Computed values

| Crystal | Space group | Theory | Result | observed |
|---|---|---|---|---|
| Pd3GeP16F48 | R3m | r²SCAN+rVV10 | density 2.64 g/cm³; energy above competing phases 80 meV/atom; cohesive energy 4.10 eV/atom | - |
| monoclinic CsBi₅Te₈ | C2/m | r²SCAN+rVV10 | density 6.85 g/cm³; energy above competing phases 19 meV/atom; cohesive energy 2.79 eV/atom | - |
| chalcopyrite CuAlS2 | I-42d | r2SCAN | density 3.50 g/cm³; energy above competing phases -62 meV/atom; cohesive energy 4.32 eV/atom | density 3.47 g/cm³ (chalcopyrite) |
| monoclinic IrMoO₆ | P2₁/c | r2SCAN | density 6.27 g/cm³; energy above competing phases 123 meV/atom; cohesive energy 5.00 eV/atom; states at Fermi level 0.15 per eV per atom | - |
| triclinic Ba₁₅MnSn₈Te₂₄ | P1 | HSEsol | density 5.37 g/cm³; energy above competing phases 70 meV/atom | - |
| orthorhombic barium metasilicate | - | r2SCAN | density 4.41 g/cm³; energy above competing phases 15 meV/atom; cohesive energy 6.27 eV/atom | density 4.4 g/cm³ |
| Ba3Hf2Se7 | I4/mmm | r2SCAN | density 6.08 g/cm³; energy above competing phases 43 meV/atom; cohesive energy 5.01 eV/atom | - |
| Hg8Cd15PdSe16S8 | P1 | r²SCAN+rVV10 | density 6.26 g/cm³; energy above competing phases 64 meV/atom; cohesive energy 2.56 eV/atom; states at Fermi level 0.00 per eV per atom | - |
| triclinic Pb₂S₅ | P1 | r²SCAN+rVV10 | density 5.58 g/cm³; energy above competing phases 92 meV/atom; cohesive energy 3.37 eV/atom | - |
| monoclinic TaVC | P2/m | r2SCAN | density 10.96 g/cm³; energy above competing phases 34 meV/atom; cohesive energy 7.35 eV/atom; states at Fermi level 0.33 per eV per atom | - |
| cubic AgTaF₆ (silver hexafluorotantalate) | Fm-3m | r²SCAN+rVV10 | density 4.12 g/cm³; energy above competing phases 46 meV/atom; cohesive energy 5.00 eV/atom | - |